First-principles data

an extra S atom in amorphous Ti35Si22N43, mean over cells, at the most stable site by DFT (r2SCAN) (remark: a most stable site has a host atom moved to another place, and a lower one may have been missed; a learned potential made the glass) → distance from S to the nearest host atom 2.43 Å, coordination number of S 4.7